Computed values

intermediate of the gas-phase oxidative addition TaHCp2 + GeH4 → TaH2(GeH3)Cp2, 2S + 1 = 3, old and new bonds coexisting
functional: PBE0-D3(BJ)//ωB97X-D3(BJ)
remark: not checked against measurements; strong spin-orbit coupling is left out
enthalpy change from the free reactants at 298 K: 71.3 kJ mol⁻¹

β-silicon carbide, S interstitial migration, path: the lowest for long-range travel, charge +2
functional: PBEsol
remark: not checked against measurements
migration barrier: 2.03 eV
pressure derivative of the migration barrier, dE_m/dP: -2.8 Å3
strain derivative of the migration barrier for biaxial strain in the (001) plane (tensile positive), minimum over orientations: -63 meV/%
dE_m/dε for in-plane biaxial strain, (001) plane (ε > 0 in tension, max. over orientations): 146 meV/%
minimum strain derivative of the migration barrier over orientations, uniaxial stress along [110] (tensile strain positive): -95 meV/%
maximum strain derivative of the migration barrier over orientations, uniaxial stress along [110] (tensile strain positive): 94 meV/%

cubic diamond (carbon), substitutional Sb (SbC), charge 0, spin 1/2, about C3v symmetry, nucleus: C with 4 C at 1.54 to 1.55 Å, 4.37 Å from the atom with the most spin, mean of 3 alike
functional: r2SCAN on HSE06 geometries
remark: the cell is far too small for this state; in a test radical the isotropic part was over 25% off the all-electron value
¹³C Fermi contact term a: 29.3 MHz
anisotropic ¹³C HFC A_aniso (A∥ = A_iso + 2A_aniso): 0.06 MHz

wurtzite-type AlN with beryllium substituted on 4.17% and germanium on 4.17% of the cation sites, zero stress, single Al44Be2Ge2N48 SQS, lowest-energy unconstrained switching path found, 48 f.u. reversed
functional: PBEsol
remark: not checked against measurements
polarization switching barrier: 89.9 meV per formula unit

the reaction HCN* → CN* + H* on Al/Cu-terminated η2-CuAl(001) (axes b < c < a)
functional: r2SCAN+rVV10//rev-vdW-DF2
remark: the same calculation in rev-vdW-DF2 missed its lab check
activation energy from the adsorbed reactant: 0.67 eV
ETS relative to the gas-phase reactant: -0.68 eV

bare β-Ga2O3 (010) surface, surface Ga atom (bonded to 3 O, and to O of the adsorbate; 0.2 Å below the adsorbate-free surface's top heavy atom) beside intact adsorbed MoO2Cl2, coverage = 0.73/nm2
functional: r2SCAN+rVV10
remark: the surface is metastable, as it has a lower form; at best metastable, as a reacted form is lower
shortest Ga–O bond length: 1.76 Å
longest Ga–O bond length: 1.89 Å
substrate–adsorbate bond distance d(Ga–O): 1.89 Å

HfNF2(ads) → HfF2(ads) + N(ads) on HfN(100) (Hf/N termination)
functional: RPBE//rev-vdW-DF2
remark: the saddle has no imaginary mode on a rigid slab; a much lower path may exist
activation energy from the adsorbed reactant: 2.68 eV

an intermediate of the gas-phase ligand exchange YCl3 + AlH(CH3)2 → YHCl2 + Al(CH3)2Cl, singlet, with both the old and the new bonds
functional: r2SCAN-D4//ωB97X-D3(BJ)
remark: not checked against measurements
enthalpy change from the free reactants at 298 K: -156.2 kJ mol⁻¹